PBEsol (partly with r²SCAN force constants) + T-matrix and Boltzmann transport predicts that Rh incorporated on the Mg sublattice in MgO (charge +1, defect conc. 1E20 cm-3, w/o free-carrier scattering) (remark: the same calculation in r2SCAN missed its lab check on dopants that give free carriers; the defect's scattering is probably a little low) has a lattice thermal conductivity at room temperature with defect scattering from force-constant changes only of 50.5 W/m·K.